When a hcp K(0001) slab (7.8 Å film) is calculated with PET-OMAD-S (machine-learned potential), the surface energy per unit area is 0.06 J m⁻². Measurements on K (bcc, Im-3m) find a mean surface energy of 0.149 J/m².
When V substituting for W in a sheet of WSe2 (1 in 12) is calculated with PBE, the WF is 5.17 eV.
When a neutral Pt-on-Ge antisite in Pt4GeSi in C2/m (24-atom cell, from the pure elements) is calculated with PBEsol, the E_form is 2.54 eV.
When the B_Si defect in 2H-SiC in #186 (under -0.75% of biaxial strain in the (0001) plane, 1 in 18) is calculated with PBEsol, the calculated largest energy gap near the Fermi level is 1.976 eV and the calculated energy separation between the highest filled and lowest empty states is 0.000 eV. Experimentally, undoped SiC (2H, P63mc) has a band gap of 3.33 eV (indirect).
When the neutral V_Ge defect (site 2 of 2) in 4H-Ge in #194 (32-atom cell, from the pure elements) is calculated with r²SCAN (remark: doubtful), the E_form is 2.58 eV.
We ran PBE on the (11-20) surface of Pb2SSe in R-3m (8.5 Å film) and found that its CBM depth below vacuum is 3.41 eV.
When a Ca2CuO3(010) slab in #71 (5.7 Å film) is calculated with PBEsol, the surface energy per unit area is 1.31 J m⁻².
When the (100) surface of Ga2BAs3 in Imm2 (7.6 Å film) is calculated with HSE06, the calculated electronic band gap is 1.27 eV.
We ran PBEsol on InAlS3 in #161 and found that its θ_D from elastic constants is 384.5 K.
When the Ge_Sn defect (3-fold site) in MgAu2PbSn2 in #160 (12.5% Ge) is calculated with LDA, the N(E) within ~0.4 eV of E_F is 0.399 states/eV per atom.
When HfTiSi4 in #22 is calculated with PBE (remark: doubtful: it includes the strain energy of another functional's geometry), the ΔH_f is -0.50 eV/atom.
When a sheet of Ge2Se3S is calculated with r2SCAN+rVV10 (remark: doubtful: so small a gap may close between the k-points), the calculated electronic band gap is 0.09 eV.